Simulation summary

At the vdW-DF3-opt2 level, gamma-Nb₄N₃ in I4/mmm shows a density of states within about 0.2 eV of the Fermi energy of 0.404 states/eV per atom.

At the rVV10 level, Ti₂PtSe₆ in C2/m (at 3 GPa) shows a density of states within about 0.2 eV of the Fermi energy of 0.237 states/eV per atom.

At the OFR2 level, Ge₃Sn₄ in P3̄m1 shows a density of states within about 0.2 eV of the Fermi energy of 0.504 states/eV per atom.

At the vdW-DF3-opt1 level, IrCo3Al4 in P4/mmm shows a density of states within about 0.2 eV of the Fermi energy of 0.470 states/eV per atom.